Calculations on ZnNi5Se8 (space group F-43m) with HSE yield a sizes of the largest moments within atomic spheres (Ni) of 1.27 μB and a sizes of the largest moments within atomic spheres (Se) of 0.15 μB.
Calculations on Sr2Pd3Bi (space group R-3m) with r²SCAN yield a plasma frequency of 4.28 eV, a rms Fermi velocity of 6.83 ×10⁵ m/s, a resistivity times mean free path of 19.5 ×10⁻¹⁶ Ω m², a lowest plasma frequency of 3.57 eV, a highest plasma frequency of 5.44 eV and a resistivity times mean free path along best axis of 13.2 ×10⁻¹⁶ Ω m².
With r²SCAN, we obtain for EuPaIr2 (space group Pmmn) a calculated band gap of 0.0 eV.
With r²SCAN, we obtain for LaCu4Ge2 (space group Cmmm) an electrons per atom (filled shells, La 5d) of 2.3, a band centre from the Fermi level (filled shells, La 5d) of -2.60 eV, an electrons per atom (filled shells, La 4f) of 0.2, a band centre from the Fermi level (filled shells, La 4f) of -2.01 eV, an electrons per atom (filled shells, Cu 3d) of 9.7 and a band centre from the Fermi level (filled shells, Cu 3d) of -3.21 eV.
With r2SCAN+rVV10 shifted to the HSE06 gap, we obtain for Fr2PuO2Cl4 (space group #12) a refractive index at 589 nm (at 47° from a) of 1.80, a refractive index at 589 nm (at 36° from c) of 1.81 and a refractive index at 589 nm (along b) of 1.83.
With r²SCAN, we obtain for Mg4Ag5Ga2 (space group #10) a mean Bader basin volume (Mg) of 6.4 Å³, a mean Bader basin volume (Ag) of 25.6 Å³ and a mean Bader basin volume (Ga) of 23.0 Å³.
With r²SCAN, we obtain for Ba3Pt2Sn3 (space group #63) a nearest neighbours (Pt–Sn) of 2.73 Å, a nearest neighbours (Ba–Sn) of 3.39 Å and a nearest neighbours (Ba–Pt) of 3.45 Å.
With r2SCAN+U+rVV10, we obtain for CuSeO3 (space group C2/m) an electrons per atom (filled shells, Cu 3d) of 9.2, a band centre from the valence band top (filled shells, Cu 3d) of -3.78 eV, an electrons per atom (filled shells, Se 4p) of 2.1, a band centre from the valence band top (filled shells, Se 4p) of -5.20 eV, an electrons per atom (filled shells, O 2p) of 5.0 and a band centre from the valence band top (filled shells, O 2p) of -3.40 eV.